{"compound": "Pt2SbTe", "space_group": "R3m, #160", "method": "r2SCAN+rVV10", "interband ε2 (3 eV)": 12, "interband ε2 (5 eV)": 6.0}
{"compound": "Sc3Pd2Au3", "space_group": "P-62m, #189", "method": "r²SCAN", "interband ε2 (3 eV)": 11, "interband ε2 (5 eV)": 9.1}
{"compound": "Pt2Zn3In2", "space_group": "P63/mmc", "method": "r²SCAN", "interband ε2 (3 eV)": 9.5, "interband ε2 (5 eV)": 5.2}
{"compound": "Y6As5Te", "space_group": "C2/m, #12", "method": "r2SCAN+rVV10", "interband ε2 (3 eV)": 9.8, "interband ε2 (5 eV)": 9.3}
{"compound": "Hf3Ni2Ru", "space_group": "P4/mmm", "method": "r²SCAN", "interband ε2 (0.5 eV)": 70, "interband ε2 (0.75 eV)": 47, "interband ε2 (1 eV)": 24, "interband ε2 (1.25 eV)": 21, "interband ε2 (1.5 eV)": 19, "interband ε2 (2 eV)": 14}
{"compound": "Mo2Fe3B2", "space_group": "Cmmm, #65", "method": "r²SCAN", "interband ε2 (0.5 eV)": 60, "interband ε2 (0.75 eV)": 40, "interband ε2 (1 eV)": 32, "interband ε2 (1.25 eV)": 28, "interband ε2 (1.5 eV)": 28, "interband ε2 (2 eV)": 25}
{"compound": "CaIr4Ga6", "space_group": "I-42m, #121", "method": "r²SCAN", "interband ε2 (3 eV)": 9.7, "interband ε2 (5 eV)": 8.2}
{"compound": "Sc3Mg2Ag4", "space_group": "P-3m1, #164", "method": "r²SCAN", "interband ε2 (0.5 eV)": 111, "interband ε2 (0.75 eV)": 54, "interband ε2 (1 eV)": 32, "interband ε2 (1.25 eV)": 21, "interband ε2 (1.5 eV)": 15, "interband ε2 (2 eV)": 11}
{"compound": "Fe3Ni2Pd2", "space_group": "Cmmm, #65", "method": "r²SCAN", "interband ε2 (3 eV)": 15, "interband ε2 (5 eV)": 5.6}
{"compound": "Ca2TiPt3Si4", "space_group": "P-4m2, #115", "method": "r²SCAN", "interband ε2 (0.5 eV)": 60, "interband ε2 (0.75 eV)": 36, "interband ε2 (1 eV)": 26, "interband ε2 (1.25 eV)": 21, "interband ε2 (1.5 eV)": 20, "interband ε2 (2 eV)": 25}
{"compound": "Ba2NiZn6", "space_group": "P-3m1, #164", "method": "r²SCAN", "interband ε2 (0.5 eV)": 74, "interband ε2 (0.75 eV)": 57, "interband ε2 (1 eV)": 25, "interband ε2 (1.25 eV)": 23, "interband ε2 (1.5 eV)": 18, "interband ε2 (2 eV)": 12}
{"compound": "ScCrAs2", "space_group": "R-3m, #166", "method": "r²SCAN", "interband ε2 (0.5 eV)": 20, "interband ε2 (0.75 eV)": 18, "interband ε2 (1 eV)": 17, "interband ε2 (1.25 eV)": 15, "interband ε2 (1.5 eV)": 15, "interband ε2 (2 eV)": 16}
{"compound": "ScHf2Pt2", "space_group": "P4/mbm, #127", "method": "r²SCAN", "interband ε2 (0.5 eV)": 78, "interband ε2 (0.75 eV)": 43, "interband ε2 (1 eV)": 43, "interband ε2 (1.25 eV)": 37, "interband ε2 (1.5 eV)": 28, "interband ε2 (2 eV)": 19}
{"compound": "Rh3PdIn4", "space_group": "R-3m, #166", "method": "r²SCAN", "interband ε2 (3 eV)": 9.3, "interband ε2 (5 eV)": 10}
{"compound": "AuAlSn", "space_group": "C2/m, #12", "method": "r²SCAN", "interband ε2 (0.5 eV)": 69, "interband ε2 (0.75 eV)": 58, "interband ε2 (1 eV)": 47, "interband ε2 (1.25 eV)": 55, "interband ε2 (1.5 eV)": 52, "interband ε2 (2 eV)": 36}
{"compound": "MgZr2Ge2", "space_group": "P4/mbm", "method": "r²SCAN", "interband ε2 (3 eV)": 16, "interband ε2 (5 eV)": 12}
{"compound": "BaAgGa2Al", "space_group": "I-4m2", "method": "r²SCAN", "interband ε2 (3 eV)": 13, "interband ε2 (5 eV)": 6.0}
{"compound": "LaGaAl", "space_group": "P-6m2, #187", "method": "r²SCAN", "interband ε2 (0.5 eV)": 9.2, "interband ε2 (0.75 eV)": 12, "interband ε2 (1 eV)": 14, "interband ε2 (1.25 eV)": 18, "interband ε2 (1.5 eV)": 20, "interband ε2 (2 eV)": 15}
{"compound": "La2MgAs2", "space_group": "P4/mbm, #127", "method": "r2SCAN+rVV10", "interband ε2 (3 eV)": 10, "interband ε2 (5 eV)": 9.5}
{"compound": "CaMg7", "space_group": "Fm-3m, #225", "method": "r²SCAN", "interband ε2 (3 eV)": 2.9, "interband ε2 (5 eV)": 1.0}
{"compound": "MgTiRhZn", "space_group": "F-43m", "method": "r²SCAN", "interband ε2 (0.5 eV)": 21, "interband ε2 (0.75 eV)": 30, "interband ε2 (1 eV)": 29, "interband ε2 (1.25 eV)": 34, "interband ε2 (1.5 eV)": 33, "interband ε2 (2 eV)": 20}
{"compound": "ZnGeAs2", "space_group": "R3m", "method": "r²SCAN", "interband ε2 (3 eV)": 9.7, "interband ε2 (5 eV)": 17}
{"compound": "ThIn", "space_group": "Pbcm, #57", "method": "r²SCAN", "interband ε2 (3 eV)": 11, "interband ε2 (5 eV)": 8.3}
{"compound": "SrNiAuP", "space_group": "P4/nmm, #129", "method": "r²SCAN", "interband ε2 (0.5 eV)": 71, "interband ε2 (0.75 eV)": 52, "interband ε2 (1 eV)": 20, "interband ε2 (1.25 eV)": 13, "interband ε2 (1.5 eV)": 13, "interband ε2 (2 eV)": 8.2}